| Crystal | System | Functional | Remark | ¹⁷O quadrupole coupling constant (C_Q) [MHz] | Asymmetry parameter η of the electric field gradient tensor |
|---|---|---|---|---|---|
| amorphous phase of In-Ga-Zn-O with 1:4:1 cation stoichiometry | O atom (bonded to 1 In, 1 Ga and 1 Zn; 2.63 Å from the defect) at interstitial H (charge -1; as H on metal; nearest metals In at 1.9 Å, Ga at 1.9 Å, Zn at 2.6 Å, Ga at 2.8 Å and Zn at 3.1 Å) | r²SCAN | such values missed their lab check; a learned potential made the glass; usually not the lowest form at this charge; includes a lasting rearrangement of the glass | 3.54 | 0.59 |